Computed values

| compound | symmetry | system | theory | remark | specific surface energy [J/m²] |
|---|---|---|---|---|---|
| (11-20)-oriented MgCdS2 surface | P3m1 | t_film = 4.1 Å | LDA | doubtful: it includes the strain energy of another functional's geometry | 0.53 |